First-principles data

formula	space group	system	method	remark	isotropic ¹¹⁵In hyperfine coupling a [MHz]	axial ¹¹⁵In hyperfine coupling b (A∥ = a + 2b) [MHz]
cubic In<sub>2</sub>O<sub>3</sub>	-	nitrogen-nitrogen pair (N<sub>O</sub>–N<sub>O</sub>), charge +3, spin 1/2, about C1 symmetry, nucleus: In with 5 O at 2.08 to 2.17 Å, 2.75 Å from the atom with the most spin	PBEsol on HSE06 geometries	the isotropic part lacks core polarization	56.3	3.80
GaInO<sub>4</sub>Zn	P2/m	aluminum-vacancy pair (Al<sub>Ga</sub>–Vac<sub>Zn</sub>), Ga and Zn ordered in rows, charge -1, spin 1/2, about C1 symmetry, nucleus: In with 6 O at 2.10 to 2.26 Å, 4.64 Å from the atom with the most spin	PBEsol on HSE06 geometries	this charge is never the stable one; the isotropic part lacks core polarization	-47.9	1.55